| Crystal | Symmetry | System | Functional | Remark | Result |
|---|---|---|---|---|---|
| CaIn5O8 | F-43m | - | r2SCAN | - | closest In–O contact distance 2.18 Å; closest Ca–O contact distance 2.24 Å |
| barylite-1O (BaBe2Si2O7) | - | substitutional nickel on the beryllium site | HSE06 | - | (+/0) CTL above the VBM 1.67 eV; (+/0) CTL below the CBM 5.97 eV; (0/-) CTL above the VBM 5.14 eV; (0/-) CTL below the CBM 2.50 eV; (-/2-) CTL above the VBM 6.34 eV; (-/2-) CTL below the CBM 1.30 eV |
| TiP2O6F2 | P-3 | - | r²SCAN+rVV10 | - | ΔHf -2.8 eV per atom |
| Mo0.75W0.25Se2 | No. 194 | statistically disordered mixed crystal | HSE06 | - | calculated band gap including spin-orbit coupling 1.40 eV; calculated direct gap Eg^dir 1.84 eV; calculated band-gap bowing 0.01 eV |
| Cd0.75Mg0.25GeAs2 | No. 122 | statistically disordered mixed crystal | r²SCAN+rVV10 | - | volume 25 Å³/atom |
| C6H3B3F9K3 | P-1 | (011) surface, ending in F over F, half a plane of K, BF, H and F, from the bulk band edges | r²SCAN+rVV10 | - | E_vac − E_CBM 1.9 eV |
| Ca2Ge3O8 | No. 12 | - | r²SCAN with HSE06 band edges | - | Fermi-level limit for hole doping measured upward from the top of the valence band 1.05 eV; n-type doping limit below the CBM 0.28 eV |
| CsAgO | No. 139 | substitutional carbon on the oxygen site | HSE06 | - | (2+/+) CTL above the VBM 0.50 eV; (2+/+) CTL below the CBM 2.25 eV; (+/0) CTL above the VBM 1.86 eV; (+/0) CTL below the CBM 0.89 eV; (0/-) CTL above the VBM 2.51 eV; (0/-) CTL below the CBM 0.23 eV |
| Ba19In9N9 | C2/m | (11-1) surface, ending in Ba over BaIn, Ba and In | r²SCAN+rVV10 | - | surface energy σ 0.5 J/m2 |
| Ba2LaTi3O9 | No. 65 | - | r²SCAN+U | - | net spin moment 0.1 μ_B/atom |
| AlV3O9 | No. 15 | substitutional manganese on the vanadium site, site 4e at 0 0.49 0.25 | r²SCAN with HSE06 band edges | further charges may be stable | no. of unpaired e⁻ (charge +2) 0.00; no. of unpaired e⁻ (charge +1) 1; no. of unpaired e⁻ (charge 0) 2; no. of unpaired e⁻ (charge -1) 3 |
| Cd2SnSiAs4 | No. 82 | substitutional phosphorus on the silicon site | r²SCAN+rVV10 with HSE06 band edges | - | (+/0) CTL above the VBM 0.91 eV; (+/0) CTL below the CBM 0.00 eV |